Simulation summary

Compound & Symmetry & Theory & Result \\
\hline
CoCu$_{2}$Pt & C2/m & r2SCAN & net moment 0.48 μB per atom \\
FH$_{2}$Na$_{3}$ & I4/mmm & AFQMC & cohesive energy 2.680 eV/atom \\
Cu$_{3}$Ir & I4/mmm & r2SCAN & density of states within about 0.2 eV of the Fermi level 0.727 states/eV per atom; mean Fermi velocity 2.474 10⁵ m/s; Drude plasma energy (mean over directions) 3.237 eV; Drude plasma energy (in the basal plane) 3.570 eV; Drude plasma energy (along c) 2.437 eV; resistivity times mean free path, ρλ (mean over directions) 14.30 10⁻¹⁶ Ω m² \\
C$_{2}$TaZr$_{2}$ & C2/c & HSE06 & energy of formation -0.87 eV per atom \\